CoPt3Ni2 in C2/m, (100) slab, 12.9 Å thin film; HSE06 (remark: doubtful); work function: 4.76 eV
ordered PbS0.5Se0.5 in I41/amd, (110) slab, 10.6 Å thin film; PBEsol (remark: doubtful); work function: 4.37 eV
Ge3SiC4 in Cm, (010) surface, 9.8 Å film; LDA; work function: 4.93 eV
RuPtZnAl in F-43m, (110) surface, 17.0 Å film; r²SCAN; work function: 4.86 eV